DFT results

crystal & symmetry & functional & remark & magnetic moment per atom [μB per atom] \\
\hline
LiNiRhGe & F4̄3m & r²SCAN & - & 0.00 \\
Pb₄Er₄HgSe₁₁ & C2/m & r²SCAN & 4f moments left out & 0.00 \\